{"compound": "BiZn2VO6", "space_group": "P-1", "method": "r2SCAN", "highest phonon frequency [cm-1]": 915, "highest longitudinal phonon frequency at gamma [cm-1]": 915, "mean phonon frequency [cm-1]": 337, "Debye temperature of the mean phonon frequency [K]": 647, "widest phonon gap [cm-1]": 115, "zero point energy [meV/atom]": 62.7}
{"compound": "Tb4N2Se3", "space_group": "C2/m", "method": "r2SCAN", "highest phonon frequency [cm-1]": 682, "highest longitudinal phonon frequency at gamma [cm-1]": 682, "mean phonon frequency [cm-1]": 207, "Debye temperature of the mean phonon frequency [K]": 396, "widest phonon gap [cm-1]": 115, "zero point energy [meV/atom]": 38.4}
{"compound": "BiSb3Te6", "space_group": "R-3m", "method": "r2SCAN+rVV10", "highest phonon frequency [cm-1]": 168, "mean phonon frequency [cm-1]": 86, "Debye temperature of the mean phonon frequency [K]": 165, "widest phonon gap [cm-1]": 0, "zero point energy [meV/atom]": 16.0, "isochoric specific heat at 298 K [J/(g K)]": 0.183}
{"compound": "YVOSe2", "space_group": "C2/m", "method": "r2SCAN", "remark": "may be too low, without LO-TO splitting", "highest phonon frequency [cm-1]": 506}
{"compound": "Nb4CoP", "space_group": "P4/mcc", "method": "r2SCAN", "highest phonon frequency [cm-1]": 349, "mean phonon frequency [cm-1]": 199, "Debye temperature of the mean phonon frequency [K]": 382, "widest phonon gap [cm-1]": 0, "zero point energy [meV/atom]": 37.1, "isochoric specific heat at 298 K [J/(g K)]": 0.298}
{"compound": "IrP3O9", "space_group": "P-1", "method": "r2SCAN", "highest phonon frequency [cm-1]": 1286, "mean phonon frequency [cm-1]": 544, "Debye temperature of the mean phonon frequency [K]": 1043, "widest phonon gap [cm-1]": 126, "zero point energy [meV/atom]": 101.1, "isochoric specific heat at 298 K [J/(g K)]": 0.460}
{"compound": "BiGeF7", "space_group": "P21", "method": "r2SCAN", "highest phonon frequency [cm-1]": 680, "highest longitudinal phonon frequency at gamma [cm-1]": 675, "mean phonon frequency [cm-1]": 283, "Debye temperature of the mean phonon frequency [K]": 543, "widest phonon gap [cm-1]": 25, "zero point energy [meV/atom]": 52.7}
{"compound": "BaGaH5", "space_group": "P21", "method": "r2SCAN", "highest phonon frequency [cm-1]": 2013, "highest longitudinal phonon frequency at gamma [cm-1]": 2013, "mean phonon frequency [cm-1]": 712, "Debye temperature of the mean phonon frequency [K]": 1366, "widest phonon gap [cm-1]": 866, "zero point energy [meV/atom]": 132.4}
{"compound": "CaIn2As2", "space_group": "R-3m", "method": "r2SCAN+rVV10", "remark": "may be too low, without LO-TO splitting", "highest phonon frequency [cm-1]": 231}
{"compound": "ordered PtCd0.5Zn0.5", "space_group": "P4/mmm", "method": "r2SCAN", "highest phonon frequency [cm-1]": 216, "mean phonon frequency [cm-1]": 125, "Debye temperature of the mean phonon frequency [K]": 241, "widest phonon gap [cm-1]": 0, "zero point energy [meV/atom]": 23.3, "isochoric specific heat at 298 K [J/(g K)]": 0.170}
{"compound": "LiBa2GaS4", "space_group": "P21/m", "method": "r2SCAN+rVV10", "highest phonon frequency [cm-1]": 448, "highest longitudinal phonon frequency at gamma [cm-1]": 447, "mean phonon frequency [cm-1]": 190, "Debye temperature of the mean phonon frequency [K]": 365, "widest phonon gap [cm-1]": 19, "zero point energy [meV/atom]": 35.4}
{"compound": "K3MoO3(PO4)", "space_group": "C2/m", "method": "r2SCAN", "highest phonon frequency [cm-1]": 1184, "highest longitudinal phonon frequency at gamma [cm-1]": 1184, "mean phonon frequency [cm-1]": 377, "Debye temperature of the mean phonon frequency [K]": 723, "widest phonon gap [cm-1]": 201, "zero point energy [meV/atom]": 70.1}